DFT results

the O in-diffusion saddle point for the Si termination of TaSi2(10-12) (the most weakly bound atom of an adsorbed layer of 4.9 O atoms/nm² (5 per cell), with the others left on the surface, between its most stable site up to 2.15 Å deep and that 2.15 to 4.3 Å deep) was studied in rev-vdW-DF2, where its lower transverse-mode frequency of oxygen in the rigid-lattice approximation equals 534 cm⁻¹ and its wavenumber ν̃ of the higher of two localised O modes across the path in a static lattice equals 729 cm⁻¹.
An O atom (in CO; bonded to C) of reacted W(CO)6 (split into C5O5W (on Co and Si) and CO (on Co)) on (111)-oriented CoSi2 with a bare surface ending in the atomic planes Si, Co, Si (coverage 0.91 per nm²) was studied in RPBE ΔSCF on r2SCAN+rVV10 geometries (remark: its lab check passed, but had no case like this; other products may be lower), where its O 1s binding energy (referenced to the Fermi level, calibrated to one measured line) equals 531.90 eV.
Within HSE06 hybrid DFT, O on N's site in Si2N2O [Cmc21] (charge 0, spin 1/2, about C1 symmetry, nucleus: O with 2 Si at 1.62 Å, 3.78 Å from the atom with the most spin) (remark: this charge is never the stable one) is found to have a smallest-magnitude principal value of the ¹⁷O hyperfine tensor of -2.39 MHz, a ¹⁷O A-tensor eigenvalue of intermediate magnitude of -2.51 MHz, a ¹⁷O principal hyperfine coupling constant (largest in magnitude) of -3.04 MHz and a core contribution to the ¹⁷O Fermi contact term of -0.08 MHz.
An O atom (neighbours In at 2.16 Å (which has 6 O), In at 2.16 Å (6 O), In at 2.18 Å (5 O), In at 2.32 Å (6 O)) in amorphous In-Zn-O with In:Zn = 1:3 (defect-free, quenched sample 1) was studied in r2SCAN meta-GGA (remark: not checked against measurements; a learned potential made the glass), where its O 1s BE shift (initial state only) vs. mean O BE of the defect-free film equals -0.15 eV.
The point defect Br_O in quartz (silicon(IV) oxide) [P3_221] was studied in HSE06 hybrid DFT (remark: a further charge may be stable; this method missed its lab check), where its most positive stable charge state equals 1 e and its lower limit of the stable charge states equals -1 e.
MoOCl4* + SiCl3* → MoOCl3* + SiCl4* on Mo3Si(110) (Si termination) was studied in harmonic transition-state theory on rev-vdW-DF2 (remark: this method missed its lab check on barriers), where its log10(k_f/s⁻¹) at 200 °C, per site at unit coverages equals 4.8, its log10(k_f/s⁻¹) at 300 °C, per site at unit coverages equals 6.2, its log10(k_f/s⁻¹) at 400 °C, per site at unit coverages equals 7.1 and its log10 k_b (s⁻¹ per site, unit coverages) at 300 °C equals 12.5.
a t-ZrO2 (110) slab in vacuum (P42/nmc, 6 cation layers) (indexed on a 3.6 × 3.6 × 5.2 Å cell, with 2 × (O replaced by 2 F) on each face per 26 Å² cell) was studied in r2SCAN+rVV10 (remark: not checked against measurements; it may have no barrier to the lower form; only metastable), where its longitudinal surface stress along the 5.08 Å edge of the surface cell (negative if compressive) equals -0.19 N/m, its surface stress τ transverse to the 5.08 Å unit-cell edge (τ > 0 tensile) equals -2.97 N/m and its magnitude of the surface stress f_xy (x along the 5.08 Å cell edge) equals 0.08 N/m.
Within RPBE//r2SCAN+rVV10, the etch step (*Si)2(*SiCl)SiCl + Cl(g) → (*Si)(*SiCl)SiCl2 + *Si• (Cl• breaking the Si-Si back bond) on Si(100)-(2×1):Cl with one Cl on each dimer atom (1.18 nm² cell) (remark: not checked against measurements; its electronic state is in doubt; other bonds change too; without the halogen atom's spin-orbit coupling) is found to have an energy change from the separated reactants to the product of -0.69 eV.